DFT results

DFT-PBEsol run on W2MoSi6 (C222), under 8 GPa pressure finished: lattice parameter a = 4.525 Å, unit-cell parameter b = 7.844 Å, unit-cell parameter c = 6.529 Å, crystallographic density D_x = 9.060 g/cm3, average nearest-neighbor distance = 2.529 Å, shortest Mo–neighbor distance in the first coordination shell = 2.538 Å
DFT-PBEsol run on YbMn2SbBi (P3m1), ε_[0001] = +0.8%, uniaxial finished: lattice parameter a = 4.379 Å, unit-cell parameter c = 7.399 Å, crystallographic density D_x = 8.293 g/cm3, average nearest-neighbor distance = 2.738 Å, shortest Yb–neighbor distance in the first coordination shell = 3.121 Å, first-shell Yb bond distance (max.) = 3.152 Å
DFT-PBE run on NdLaCo10 (Pmmm) finished: lattice parameter a = 3.943 Å, unit-cell parameter b = 5.006 Å, unit-cell parameter c = 8.751 Å
DFT-PBEsol run on Ta2W2Mo (Fmm2), -0.8% uniaxial strain along [001] finished: lattice parameter a = 3.184 Å, unit-cell parameter b = 4.575 Å, unit-cell parameter c = 22.35 Å, crystallographic density D_x = 16.84 g/cm3, average nearest-neighbor distance = 2.711 Å, shortest Ta–neighbor distance in the first coordination shell = 2.739 Å
DFT-PBEsol run on ditantalum pentoxide (Ta2O5) (I4/mmm), under 5 GPa pressure finished: lattice parameter a = 5.206 Å, unit-cell parameter c = 9.329 Å, crystallographic density D_x = 5.805 g/cm3, average nearest-neighbor distance = 1.881 Å, shortest O–neighbor distance in the first coordination shell = 1.854 Å, first-shell O bond distance (max.) = 1.902 Å [experimental value: Ta2O5 (rhombic) at ambient pressure: density 8.2 g/cm³]
DFT-PBE run on CdZn2SSe2 (Cm), ε_[100] = -1%, uniaxial finished: lattice parameter a = 13.43 Å, unit-cell parameter b = 4.070 Å, unit-cell parameter c = 5.813 Å, crystallographic density D_x = 4.989 g/cm3, average nearest-neighbor distance = 2.435 Å, shortest Cd–neighbor distance in the first coordination shell = 2.562 Å
DFT-PBE run on ScGe2TaO6 (Fm-3m) finished: lattice parameter a = 8.046 Å, crystallographic density D_x = 5.957 g/cm3, average nearest-neighbor distance = 2.154 Å, shortest Ta–neighbor distance in the first coordination shell = 1.971 Å, first-shell Ta bond distance (max.) = 1.971 Å
DFT-PBE run on Ca2ScVO6 (I4/m), biaxially strained by -1% in the (001) plane finished: lattice parameter a = 5.391 Å, unit-cell parameter c = 7.950 Å, crystallographic density D_x = 3.911 g/cm3, average nearest-neighbor distance = 2.011 Å, shortest O–neighbor distance in the first coordination shell = 1.873 Å, first-shell O bond distance (max.) = 2.073 Å
DFT-PBE run on CdB2ZrO6 (R-3), biaxially strained by +1% in the (0001) plane finished: lattice parameter a = 4.995 Å, unit-cell parameter c = 15.76 Å, crystallographic density D_x = 4.699 g/cm3, average nearest-neighbor distance = 1.561 Å, shortest O–neighbor distance in the first coordination shell = 1.389 Å, first-shell O bond distance (max.) = 1.389 Å
DFT-r2SCAN run on ordered Ta0.25Nb0.75N (R-3m), under 5 GPa pressure finished: lattice parameter a = 3.106 Å, unit-cell parameter c = 30.33 Å, crystallographic density D_x = 10.14 g/cm3, average nearest-neighbor distance = 2.183 Å, shortest N–neighbor distance in the first coordination shell = 2.165 Å, first-shell N bond distance (max.) = 2.224 Å
PBE+U run on NaBe4VO7 (P63mc) finished: lattice parameter a = 5.384 Å, unit-cell parameter c = 8.780 Å
DFT-PBE run on ordered ZnS0.75Se0.25 (R-3m), under 1.5 GPa pressure finished: lattice parameter a = 3.626 Å, unit-cell parameter c = 35.85 Å, crystallographic density D_x = 5.329 g/cm3, average nearest-neighbor distance = 2.552 Å, mean distance between the zinc site and the 6 closest atoms = 2.572 Å